DFT results

EuRhH3 in #221 by r²SCAN -> largest atomic moment 6.69 μB, magnetisation 1.58 T, size of the spin polarisation at Fermi level 76 %, lead of parallel spins over the best other order 4 meV per magnetic atom
KCrO(SO4) in #15 by r2SCAN+U (remark: the magnetic order is undecided) -> magnetic moment 0.0 μB/atom